First-principles data

1. amorphous SiO2 slab bearing 4.1 OH per square nanometer of surface, band of the bend of OH bonded to Si (mixed with the motion of the slab's own bonds; the 3rd highest in wavenumber of 3 such; one mode per cell) at the reacting site before the step O-H* + O-MoOCl3* → (O)2MoOCl2* + HCl (earlier: MoOCl4 binds at O-H and loses Cl as HCl), 1.5 nm² surface cell: rev-vdW-DF2 (remark: not checked against measurements; one small patch, and a learned potential made the glass) infrared intensity (per cell, field normal to the surface) 0.6 km/mol